Computed values

| Compound | Symmetry | System | Functional | Remark | Result | measured |
|---|---|---|---|---|---|---|
| orthorhombic B2CoCr3 | Fmm2 | - | DFT (PBEsol) | - | atomic volume 8.9 Å^3/atom | - |
| tetragonal Cu4Pd5V | P4/mmm | (110) slab, 8.5 Å thick layer | DFT (PBEsol) | - | specific surface energy 1.74 J m-2 | - |
| RuO2 | C2/m | (100) surface, 13.8 Å film | vdW-DF-cx | - | workfunction 5.68 eV | RuO2 (P42/mnm): work function = 4.95 eV (uniformly oxidised above 600 C) |
| scheelite LaNbO4 | - | hafnium atom occupying a niobium lattice site (Hf_Nb), site fraction 1/8 | DFT (PBEsol) | - | total spin moment ms of the cell 0.990 μ_B; highest spin moment of any atom 0.096 μ_B | - |
| hexagonal AtOTl3 | P63/mmc | neutral astatine self-interstitial (At_i), 30-atom supercell, elemental reference states | DFT (PBEsol) | - | energy of formation 1.96 eV | - |
| tetragonal Al2FeSc | P4/mmm | (110) slab, 6.2 Å thick layer | hybrid DFT (HSE06) | doubtful: it includes the strain energy of another functional's geometry | specific surface energy 1.48 J m-2 | - |
| tetragonal Pt2RhZn | I4/mmm | neutral vacancy on the platinum sublattice (V_Pt), 32-atom supercell, elemental reference states | DFT (r2SCAN) | - | energy of formation 1.71 eV | - |
| orthorhombic CuPdRhTi | Pmmm | tantalum atom occupying a titanium lattice site (Ta_Ti), site fraction 1/8 | DFT (PBEsol) | - | substitution energy E_sub 1.00 eV | - |
| Ga2Al10SiAs5Sb6 | Cm | far pair | hybrid DFT (HSE06) | - | calculated largest energy gap near the Fermi level 0.838 eV; calculated highest occupied to lowest unoccupied eigenvalue gap 0.000 eV | - |
| rhombohedral Sb3Te2 | R-3m | - | HSE12 | - | density of states N(E) averaged over approximately EF ± 0.2 eV 0.432 states/eV per atom | - |
| orthorhombic B2CoFe2Pt | Fmm2 | (110) slab, 5.5 Å thick layer | DFT (PBEsol) | - | total magnetic moment per atom 0.94 μB/atom | - |
| HgSnBi2 | Fm-3m | (110) surface, 8.1 Å film | r2SCAN+SOC | - | calculated VBM–CBM gap 0.00 eV | - |
| CrW | - | (001) slab, thickness ≈ 12 Å, Ta substituted for the outermost W | DFT (r2SCAN) | - | density of states N(E) averaged over approximately EF ± 0.2 eV 1.060 states/eV per atom | - |
| triclinic F7HO2V4 | P1 | - | HISS | doubtful | hole effective mass mh* harmonically averaged over directions 5.335 mₑ | - |
| orthorhombic Nb2S8TaW | Pmm2 | arsenic atom occupying a sulfur lattice site (As_S) (next to 1 Nb and 2 Ta), site fraction 1/16 | r2SCAN+SOC | - | density of states N(E) averaged over approximately EF ± 0.4 eV 0.515 states/eV per atom | - |
| orthorhombic ordered ZnSn0.5Si0.5N2 | Pmn21 | - | TASK | - | conduction-band effective mass 0.25 mₑ | - |
| tetragonal Ca2LaMg3 | P4/mmm | strontium atom occupying a lanthanum lattice site (Sr_La), site fraction 1/4 | DFT (r2SCAN) | - | density of states N(E) averaged over approximately EF ± 0.4 eV 0.879 states/eV per atom | - |
| tetragonal Ca2Ge3MgZn4 | P-4m2 | indium atom occupying a magnesium lattice site (In_Mg), site fraction 1/4 | DFT (PBEsol) | - | density of states N(E) averaged over approximately EF ± 0.4 eV 0.211 states/eV per atom | - |
| monoclinic Cu2MgSe3SiTe | Cm | (010) slab, 12.2 Å thick layer | r2SCAN+SOC | - | VBM depth below vacuum 5.54 eV | - |
| tetragonal CaN2Si | I-42d | (110) slab, 5.5 Å thick layer | DFT (r2SCAN) | - | specific surface energy 1.59 J m-2 | - |
| rhombohedral FeNb3Zr2 | R-3m | scandium atom occupying a niobium lattice site (Sc_Nb), dopant: Sc, 16.7% | r2SCAN+rVV10 | - | density of states N(E) averaged over approximately EF ± 0.4 eV 0.858 states/eV per atom | - |
| tetragonal Cd2P2Ra | I4/mmm | (100) slab, 8.5 Å thick layer | hybrid DFT (HSE06) | - | EA 3.32 eV | - |
| WCo | R-3m | (10-10) surface, 3.9 Å film | hybrid DFT (HSE06) | - | density of states N(E) averaged over approximately EF ± 0.2 eV 0.553 states/eV per atom; electron spin polarization in an energy window around EF -14.94 %; highest spin moment of any atom 2.014 μ_B | - |
| ordered In0.5Ga0.5As | - | (110) slab, thickness ≈ 8 Å, Sb substituted for the outermost As | DFT (PBEsol) | - | average nearest-neighbour interatomic distance 2.521 Å; thickness t measured between outermost atomic centres 7.532 Å; nearest-neighbor distance between a substituted site and the rest of the film 2.581 Å | - |
| orthorhombic BiIn | Pmmn | (010) slab, 16.9 Å thick layer | vdW-DF-cx | doubtful: it includes the strain energy of another functional's geometry | specific surface energy 0.53 J m-2 | - |
| tetragonal MoPdV | P4/nmm | - | r2SCAN+SOC | - | atomic volume 14.6 Å^3/atom | - |
| orthorhombic AlBNP | Pmc21 | neutral vacancy on the aluminum sublattice (V_Al), 64-atom supercell, elemental reference states | DFT (LDA) | doubtful: it includes the strain energy of another functional's geometry | energy of formation 4.41 eV | - |
| orthorhombic Cu5Ni3 | Cmmm | - | hybrid DFT (HSE06) | - | atomic volume 11.3 Å^3/atom | - |
| trigonal Mo3S6Se2Sn | P3m1 | neutral vacancy on the sulfur sublattice (V_S) (site 6 of 6), 36 atoms per supercell | r2SCAN+rVV10 | - | mean radial shift ⟨Δr⟩ of the defect's first neighbours (negative if inward) 0.057 Å; maximum change in position of a host atom 0.157 Å | - |
| cubic Hf6NZr2 | Fm-3m | neutral vacancy on the hafnium sublattice (V_Hf), 36-atom supercell, elemental reference states | DFT (LDA) | doubtful: it includes the strain energy of another functional's geometry | energy of formation 2.89 eV | - |
| CsK4CuO2Se | P4/mmm | N substituting for O, 1 in 8 | DFT (LDA) | - | calculated largest energy gap near the Fermi level 0.586 eV; calculated highest occupied to lowest unoccupied eigenvalue gap 0.000 eV | - |
| PdTe2 | P-3m1 | Ca substituting for Pd, 1 in 9 | mBEEF | - | density of states N(E) averaged over approximately EF ± 0.4 eV 0.498 states/eV per atom | - |